## monoclinic La2ZnSi [P21/m]
DFT-r2SCAN results
bulk modulus B: 54 GPa

## (VO)2P2O7 [Pbcn]
r2SCAN+U results
bulk modulus B: 73 GPa

## rhombohedral ScNiRu2Ga4 [R-3m]
DFT-r2SCAN results
bulk modulus B: 115 GPa

## orthorhombic YPd6Cu6 [Immm]
DFT-r2SCAN results
bulk modulus B: 159 GPa

## orthorhombic Nb3VB7 [Cmcm]
DFT-r2SCAN results
bulk modulus B: 284 GPa

## orthorhombic Pd2Cu3Au [Cmmm]
DFT-r2SCAN results
bulk modulus B: 168 GPa

## rhombohedral TiSbS2 [R-3m]
DFT-r2SCAN results
bulk modulus B: 74 GPa

## orthorhombic TiNb4B6 [Cmmm]
DFT-r2SCAN results
bulk modulus B: 270 GPa